Computed values

r²SCAN and PBEsol+U run on NiAsF [#4] finished: highest polar LO phonon frequency = 484 cm-1
r²SCAN and r²SCAN+rVV10 run on AgPSe3F6 [#12] finished: highest polar LO phonon frequency = 868 cm-1
PBEsol+U run on Sr2CuO3 [Immm] finished: highest polar LO phonon frequency = 574 cm-1
r²SCAN+rVV10 and PBEsol+U run on FeIn2TeSe3 [#1] finished: highest polar LO phonon frequency = 240 cm-1
r²SCAN run on orthorhombic perovskite BaCeO3 [#62] finished: highest polar LO phonon frequency = 589 cm-1
r²SCAN run on Li2C2O4 [#14] finished: highest polar LO phonon frequency = 1785 cm-1
r²SCAN run on SrY2S4 [#62] finished: highest polar LO phonon frequency = 364 cm-1
r²SCAN run on α-Mg2P2O7 finished: highest polar LO phonon frequency = 1256 cm-1